First-principles data

Q: What does HSE06 (partly with r²SCAN force constants) + T-matrix and Boltzmann transport give for Mg on Si's site in 3C-SiC in F-43m (charge -2, no free-carrier scattering, 1e20 defects/cm³, 300 K, relaxation-time approximation) (remark: the same calculation in r2SCAN missed its lab check on dopants that give free carriers; the defect's scattering is probably a little low; may not be converged in the phonon mesh)?
A: The ν at 50% cumulative κL is 4.1 THz and the Λph at 50% cumulative κph is 970 nm.